[GLLB-SC] cubic CsGeBr3 in Pm-3m: average electron effective mass = 0.15 m_0
[SCAN] InP, (001) in-plane biaxial strain of +2%: average electron effective mass = 0.05 m_0 [lab value: unstrained InP (cubic, F-43m): electron mass = 0.08 m_e]
[PW91] HgNCl in P21/c, at 4 GPa: average electron effective mass = 0.40 m_0
[r2SCAN] CsPt2Se3 in R-3m, on the lattice of CsPt2S3: average electron effective mass = 0.37 m_0
[PBEsol] GaAl6N7 in R3m, (0001) in-plane biaxial strain of +0.5%: average electron effective mass = 0.38 m_0
[SCAN] LaKO2 in P63/mmc: average electron effective mass = 0.58 m_0
[PBE+D3] In2SbBr in Cm: average electron effective mass = 0.22 m_0
[PBEsol] Zn2Sn2P3As in C2, (010) in-plane biaxial strain of +1%: average electron effective mass = 0.05 m_0
[vdW-DF-cx] ordered WS1.5Te0.5 in P-3m1, P3m1 ordered phase, 5% dissimilar pairs (remark: doubtful: the gap is so narrow that the bands may be inverted): average electron effective mass = 0.86 m_0
[PBEsol] HfTi3O8 in P2/m, -1.5% biaxial strain in the (001) plane, other dimensions held (remark: doubtful): average electron effective mass = 0.83 m_0
[PBEsol] SbNbC2, sheet, +2.4% uniaxial strain in its plane, at right angles to a shortest lattice vector, other dimensions held: average electron effective mass = 0.30 m_0
[PBE] Mg3B2Se6 in Pnnm: average electron effective mass = 0.63 m_0